Calculated properties

formula & space group & case & functional & remark & E$_{surf}$ [J/m^2] \\
\hline
orthorhombic Au1 Si1 & #63 & (110) face & GGA-PBEsol & - & 0.69 \\
ScHf4N4 & I4/m & (310) surface & r²SCAN & - & 1.67 \\
monoclinic Ca3 Ni1 Sn3 & #12 & (20$\bar{1}$) face, spin polarization neglected & LDA & - & 0.60 \\
MnAu2GeS4 & I-4 & (123) surface & r²SCAN & perhaps lowered by a distortion & 0.22 \\
cubic Ga3 Gd1 Zn1 & #221 & (221) face & r2SCAN+rVV10 & - & 1.03 \\
tetragonal In1 Ti2 Zn1 & #123 & (100) face & r²SCAN & - & 1.57 \\
Mn4Fe2Ga3 & I4/mmm & (110) surface & r²SCAN & - & 1.43 \\
orthorhombic Cd1 Mg2 Te3 & #44 & (010) face & r2SCAN+rVV10 & - & 0.42 \\
tetragonal Ag6 Sn2 Sr1 & #123 & (001) face & r²SCAN & - & 0.73 \\
hexagonal scandium oxysulfide & #194 & (10$\bar{1}$0) face & r2SCAN+rVV10 & - & 1.13 \\
cubic La3 O1 Sb1 & #221 & (100) face & r2SCAN+rVV10 & - & 0.86 \\
orthorhombic ordered In$_{0.2}$Al$_{0.8}$Sb & #44 & (152) face & r2SCAN+rVV10 & - & 0.71 \\